With MACE-MPA-0 (machine-learned potential), we obtain for ordered W0.5Mo0.5 (Cmme, #67) an average volume per atom of 15.9 Å3/atom.